## orthorhombic perovskite YGaO3
r²SCAN results
mean static relative permittivity ε_s: 18.3
average polar optical phonon energy ħω_po: 74 meV
⟨ħω_ph⟩: 43 meV